a-SiO2 (4.1 OH/nm²), band of the bend of OH bonded to Si (the lower in wavenumber of 2 such; 2 modes per cell) at the reacting site after the step O-H* + SiMe3(OEt) → O-SiMe2(OEt)* + CH4, 1.5 nm² cell by r2SCAN+rVV10 (remark: such values missed their lab check in r2SCAN+rVV10; one small patch, and a learned potential made the glass; the product may have lower forms) -> harmonic wavenumber of the band's lowest mode 1067 cm-1, harmonic wavenumber of the band's highest mode 1081 cm-1, harmonic wavenumber (as seen by a field normal to the surface) 1070 cm-1, harmonic wavenumber (as seen by a field parallel to the surface) 1079 cm-1
Si(110) slab with H atoms on the remaining surface sites, band of the Si-H stretch of SiH bonded to Ge and two Si (2 modes per cell) at the reacting site after the step Si2H6(g) → Si2H5* + H* (at two bonded surface atoms (bare Si and bare Ge)), 1.3 nm² cell by r2SCAN+rVV10 (remark: the product may have lower forms) -> harmonic wavenumber of the band's lowest mode 2144 cm-1, harmonic wavenumber of the band's highest mode 2150 cm-1
iridium(111) carrying a quarter monolayer of oxygen in fcc hollows, (2×2), band of the antisymmetric deformation of CH3 bonded to Pt (6 modes per cell) at the reacting site after the step Pt(MeCp)Me3 → C9H15Pt* + H* (Pt(MeCp)Me3 dissociates at a C-H bond of the ring's methyl), 1.0 nm² cell by r2SCAN+rVV10 (remark: such values missed their lab check in r2SCAN+rVV10; the product may have lower forms) -> harmonic wavenumber of the band's lowest mode 1435 cm-1, harmonic wavenumber of the band's highest mode 1462 cm-1